cyclo[C(CH2)CHCHCHCHCH] adsorbed on Mo(110) precovered with 9.1 O per nm², lateral cell area: 1.75 nm² by r2SCAN+rVV10//rev-vdW-DF2 (remark: the same calculation in rev-vdW-DF2 missed its lab check on clean surfaces; the clean surface's cell may differ in width) -> ΔE_ads relative to the clean surface (positive = weaker adsorption) 1.53 eV
BH2(ad) on a Ru(0001) slab preloaded with 2.5 acac ligands per nm², 1.59 nm² cell, acac: acetylacetonate by RPBE//rev-vdW-DF2 (remark: the same calculation in rev-vdW-DF2 missed its lab check on clean surfaces; the clean surface's cell may differ in width) -> ΔE_ads relative to the clean surface (positive = weaker adsorption) 0.25 eV
Rh(acac)3 adsorbed on Si-precovered Rh(111) (15.9 Si/nm²), 1.57 nm² cell, acac: acetylacetonate by optB88-vdW//rev-vdW-DF2 (remark: the same calculation in rev-vdW-DF2 missed its lab check on clean surfaces; it binds differently on the clean surface) -> ΔE_ads relative to the clean surface (positive = weaker adsorption) 1.66 eV